Hg4Sr3ZnO8 in R-3m by MACE-MPA-0+D3(BJ) (machine-learned potential) => energy of mixing ΔE_mix (reference states: HgZnO2 and HgSrO2, both in space group R-3m) 63.45 meV/atom